Simulation summary

- diamond-cubic Ge (Fd-3m), Be on Ge's site, charge -2: GGA-PBEsol (remark: from a small supercell, whose images affect the defect strongly; the host's gap nearly or wholly closes in this functional) on-site IFC of Be (isotropic) 8.5 eV/Å²
- cubic BAs (F4̄3m, no. 216), Be at the B position, charge state -1: HSE on-site IFC of Be (isotropic) 14.6 eV/Å²
- 3C-SiC (F4̄3m, no. 216), Be at the Si position, charge state -2: GGA-PBEsol on-site IFC of Be (isotropic) 10.4 eV/Å²
- zinc-blende InP (F-43m), Be on In's site, charge -1: HSE on-site IFC of Be (isotropic) 6.0 eV/Å²
- ZnInGaO₄ (R3m, no. 160), Be at the In position, ordered structure, charge state -1, off-center Be: r²SCAN Be self-force constant along the softest principal axis 6.3 eV/Å², on-site force constant of Be along the intermediate principal axis 14.2 eV/Å², Be self-force constant along the stiffest principal axis 14.2 eV/Å²
- zinc blende BP (F4̄3m, no. 216), Be at the B position, charge state -1: r²SCAN on-site IFC of Be (isotropic) 16.1 eV/Å²
- monoclinic Ga₂O₃, Be at the Ga position, Ga_tet site, -1 charge state: HSE Be self-force constant along the softest principal axis 7.1 eV/Å², on-site force constant of Be along the intermediate principal axis 12.8 eV/Å², Be self-force constant along the stiffest principal axis 16.0 eV/Å²
- wurtzite GaN (P63mc), Be on Ga's site, charge -1: GGA-PBEsol Be self-force constant along the softest principal axis 9.7 eV/Å², on-site force constant of Be along the intermediate principal axis 9.9 eV/Å², Be self-force constant along the stiffest principal axis 9.9 eV/Å²
- zinc-blende GaAs (F-43m), Be on Ga's site, charge -1: r²SCAN on-site IFC of Be (isotropic) 6.9 eV/Å²
- c-Si, substitutional Be dopant, charge state -2: r²SCAN on-site IFC of Be (isotropic) 9.6 eV/Å²